Computed values

With r2SCAN on HSE06 geometries, we obtain for the Li-vacancy pair (LiGa–VO) in β-Ga$_2$O$_3$ (space group C2/m) (charge +1, spin 1/2, on the Ga site with 4 O at a mean 1.84 Å and the O site with 3 Ga at a mean 1.91 Å, about C1 symmetry, nucleus: Ga with 4 O at 1.83 to 1.89 Å, 1.89 Å from the atom with the most spin) a Voronoi atomic spin population ρ of -0.007 electrons. With HSE06 hybrid DFT, we obtain for the Hf-Sn pair (HfSi–SnSi) in α-quartz SiO$_2$ (space group P3$_2$21) (charge +1, spin 1/2, about C1 symmetry, nucleus: Si with 4 O at 1.59 to 1.63 Å, 3.71 Å from the atom with the most spin, mean of 2 alike) a Voronoi atomic spin population ρ of 0.000 electrons. Calculations on Zr on La's site next to interstitial O in hexagonal La2O3 (space group P-3m1) (charge +2, spin 1/2, about C1 symmetry, nucleus: La with 7 O at 2.34 to 2.74 Å, 4.76 Å from the atom with the most spin) with DD-PBE0 on HSE06 geometries yield a Voronoi atomic spin population ρ of 0.003 electrons. With PBEsol on HSE06 geometries, we obtain for a P dopant on a C site complexed with a vanadium dopant on a Si site in 4H-SiC (4H polytype, charge +1, spin 1/2, on the quasi-cubic site of C and the quasi-cubic site of Si, about Cs symmetry, nucleus: V with 4 C at 1.89 to 2.40 Å, 1 P at 2.31 Å and 1 Si at 2.63 Å, part of the defect and with the most spin) a Voronoi atomic spin population ρ of 0.822 electrons. Calculations on a Tc dopant on an In site (TcIn) in bixbyite In$_2$O$_3$ (charge +3, spin 1/2, on the In site with 6 O at a mean 2.19 Å, about C2 symmetry, nucleus: In with 6 O at 2.10 to 2.39 Å, 3.92 Å from the atom with the most spin, mean of 2 alike) with PBEsol on HSE06 geometries yield a Voronoi atomic spin population ρ of 0.001 electrons. Calculations on Mg on Zr's site next to Nb on Zr's site in monoclinic ZrO2 (space group P21/c) (charge -2, spin 1/2, about C1 symmetry, nucleus: Zr with 7 O at 2.06 to 2.28 Å, 3.44 Å from the atom with the most spin) with PBEsol on HSE06 geometries yield a Voronoi atomic spin population ρ of 0.014 electrons. Calculations on an Ag interstitial (Ag$_{\mathrm{i}}$) in sapphire (Al$_2$O$_3$) (charge +2, spin 1/2, about Ci symmetry, nucleus: O with 4 Al at 1.92 to 2.10 Å and 1 Ag at 2.07 Å, 2.07 Å from the atom with the most spin, mean of 4 alike) with r2SCAN on HSE06 geometries yield a Voronoi atomic spin population ρ of 0.137 electrons. Calculations on the In-In pair (InSn–InSn) in rutile SnO$_2$ (space group P4$_2$/mnm) (charge +1, spin 3/2, about C1 symmetry, nucleus: Sn with 6 O at 2.00 to 2.13 Å, 2.13 Å from the atom with the most spin) with DD-PBE0 on HSE06 geometries (remark: a lower, rearranged state exists; a state with opposed spins is lower; the ground state is unsure) yield a Voronoi atomic spin population ρ of -0.007 electrons. Calculations on a Ni dopant on a Si site (NiSi) in zinc-blende SiGe (an ordered alloy, charge -2, spin 1, about C3v symmetry, nucleus: Si with 4 Ge at 2.40 Å, 7.84 Å from the atom with the most spin, mean of 6 alike) with r2SCAN on HSE06 geometries yield a Voronoi atomic spin population ρ of 0.012 electrons. Calculations on the B-F pair (BGa–FN) in gallium nitride GaN (charge +1, spin 1/2, about C1 symmetry, nucleus: F with 2 Ga at 1.95 to 1.97 Å, part of the defect, 2.59 Å from the atom with the most spin) with PBEsol on HSE06 geometries (remark: this charge is never the stable one) yield a Voronoi atomic spin population ρ of 0.112 electrons. Calculations on the P-vacancy pair (PSi–VO) in zircon-type ZrSiO$_4$ (charge 0, spin 1/2, about Cs symmetry, nucleus: Zr with 7 O at 2.15 to 2.29 Å, with the most spin) with r2SCAN on HSE06 geometries yield a Voronoi atomic spin population ρ of 0.444 electrons. With PBEsol on HSE06 geometries, we obtain for the C-N pair (CO–NO) in hafnium zirconium oxide HfZrO$_4$ (space group Pc) (polar orthorhombic phase, Hf and Zr in alternate (001) planes, charge 0, spin 1/2, on the O site with 2 Hf and 2 Zr at a mean 2.19 Å and the O site with 2 Hf and 2 Zr at a mean 2.19 Å, about C1 symmetry, nucleus: Hf with 6 O at 2.07 to 2.22 Å and 1 C at 2.38 Å, 2.38 Å from the atom with the most spin) a Voronoi atomic spin population ρ of 0.061 electrons. With PBEsol on HSE06 geometries, we obtain for Pd on Ti's site in rutile TiO2 (space group P42/mnm) (charge +2, spin 1, about Cs symmetry, nucleus: Pd with 6 O at 1.94 to 1.97 Å, part of the defect, 1.94 Å from the atom with the most spin) (remark: a lower, rearranged state exists) a Voronoi atomic spin population ρ of 0.256 electrons. Calculations on the Al-Cu pair (AlZn–CuZn) in zinc oxide ZnO (charge +1, spin 1/2, about Cs symmetry, nucleus: Cu with 4 O at 1.92 to 2.18 Å, part of the defect and with the most spin) with HSE06 hybrid DFT yield a Voronoi atomic spin population ρ of 0.791 electrons, a site-projected net spin of s character (PAW sphere) of 0.006 electrons, a p-projected spin magnetization within the atom's PAW sphere of 0.008 electrons and a d-orbital spin population in the atom's PAW sphere of 0.765 electrons. With r2SCAN on HSE06 geometries, we obtain for La on Hf's site next to a vacancy of O in HfO2 (space group Pca21) (charge 0, spin 1/2, on the O site with 3 Hf at a mean 2.10 Å, about C1 symmetry, nucleus: Hf with 7 O at 2.02 to 2.26 Å, 3.5 Å from the atom with the most spin) (remark: the electron may be partly the host's own) a Voronoi atomic spin population ρ of 0.008 electrons. Calculations on a Zr dopant on an Al site (ZrAl) in aluminum nitride AlN (charge 0, spin 1/2, about Cs symmetry, nucleus: Zr with 5 N at 2.06 to 2.74 Å, part of the defect and with the most spin) with r2SCAN on HSE06 geometries yield a Voronoi atomic spin population ρ of 0.597 electrons. With r2SCAN on HSE06 geometries, we obtain for the Si-vacancy pair (SiGa–VGa) in gallium phosphide GaP (charge +1, spin 3/2, about Cs symmetry, nucleus: P with 4 Ga at 2.36 to 2.37 Å, 6.7 Å from the atom with the most spin, mean of 2 alike) (remark: the ground state is unsure) a Voronoi atomic spin population ρ of 0.049 electrons. Calculations on C on Ge's site next to a vacancy of Ge in diamond-cubic Ge (space group Fd-3m) (at the measured lattice, charge -1, spin 1/2, about Cs symmetry, nucleus: Ge with 4 Ge at 2.44 to 2.45 Å, 6.43 Å from the atom with the most spin) with PBEsol on HSE06 geometries (remark: sensitive to the k-mesh) yield a Voronoi atomic spin population ρ of 0.011 electrons. Calculations on the Sn-Cr pair (Sn$_{\mathrm{Si}}$–Cr$_{\mathrm{i}}$) in Si (charge +1, spin 5/2, about C2v symmetry, nucleus: Si with 4 Si at 2.35 to 2.42 Å and 1 Cr at 2.74 Å, 2.74 Å from the atom with the most spin) with DD-PBE0 on HSE06 geometries yield a Voronoi atomic spin population ρ of 0.063 electrons. With r2SCAN on HSE06 geometries, we obtain for a Cl dopant on an O site (ClO) in cubic Y$_2$O$_3$ (space group Ia$\bar{3}$) (charge -1, spin 1, about C1 symmetry, nucleus: Y with 5 O at 2.17 to 2.38 Å and 1 Cl at 2.64 Å, 3.96 Å from the atom with the most spin) a Voronoi atomic spin population ρ of 0.246 electrons. With PBEsol on HSE06 geometries, we obtain for interstitial Ir in beta-Si3N4 (space group P63/m) (charge 0, spin 1/2, about C1 symmetry, nucleus: Si with 4 N at 1.73 to 1.75 Å, 3.18 Å from the atom with the most spin) a Voronoi atomic spin population ρ of 0.001 electrons. With r2SCAN on HSE06 geometries, we obtain for the O-Sn pair (OAs–SnGa) in gallium arsenide GaAs (charge +1, spin 1/2, about C3v symmetry, nucleus: Ga with 1 O at 2.03 Å and 3 As at 2.44 to 2.51 Å, 3.82 Å from the atom with the most spin, mean of 3 alike) (remark: this charge is never the stable one) a Voronoi atomic spin population ρ of 0.009 electrons. With PBEsol on HSE06 geometries, we obtain for a Co dopant on a Hf site (CoHf) in zircon-type HfSiO$_4$ (charge +1, spin 3, about C1 symmetry, nucleus: Hf with 8 O at 2.07 to 2.28 Å, 3.87 Å from the atom with the most spin) (remark: a lower, rearranged state exists; the ground state is unsure) a Voronoi atomic spin population ρ of -0.006 electrons. Calculations on Pt at a substitutional site (PtC) in cubic diamond (C) (charge -2, spin 1, about C3v symmetry, nucleus: C with 3 C at 1.47 to 1.50 Å and 1 Pt at 1.89 Å, 1.89 Å from the atom with the most spin, mean of 3 alike) with r2SCAN on HSE06 geometries (remark: the ground state is unsure) yield a Voronoi atomic spin population ρ of 0.230 electrons.